First-principles data

Compound, Symmetry, System, Method, Surface formation energy [J/m^2]
Li3Ti3W5Os5Ir3Si8, "Amm2, No. 38", (102) slab, DFT-r2SCAN, 2.14
CuAl2PN4, "I-4, No. 82", (110) slab, DFT-r2SCAN, 2.78
TlGaTi4O10, "I4/m, No. 87", (110) slab, DFT-r2SCAN, 0.52
Hf5N4, "I4/m, No. 87", (310) slab, DFT-r2SCAN, 1.76